Calculated properties

When MgHfCoGa [F-43m] (on the lattice of MgHfRhGa) is calculated with PBEsol+DMFT, the largest lasting moment of a d shell in the paramagnet is 0.740 μB, the largest instantaneous moment of a d shell is 1.557 μB and the mass enhancement of the quasiparticles is 2.187. When BiCu2LaO2S2 [P4mm] is calculated with r²SCAN, the bulk modulus is 88 GPa. When hexagonal NW [P-6m2] is calculated with GGA-PBEsol, the elastic constant C33 is 747.4 GPa, the elastic constant C44 is 121.5 GPa, the Poisson's ratio (Hill average) is 0.312, the longitudinal speed of sound in a polycrystal is 6.287 km/s, the transverse speed of sound in a polycrystal is 3.288 km/s and the elastic Debye temperature is 507.0 K. We ran r2SCANh on Pb3O4 [Pbam] (+3% uniaxial strain along [010]) and found that its calculated smallest direct gap is 2.529 eV.